First-principles data

At the DFT (PBEsol) level, the Va_B⁰ defect in a sheet of boron arsenide (32-atom cell) (remark: doubtful: the moment doesn't fit the electron count, so bands are partly filled on this k-mesh) shows a net spin magnetic moment per cell of 1.183 μB and a largest local magnetic moment (spin contribution) of 0.120 μB.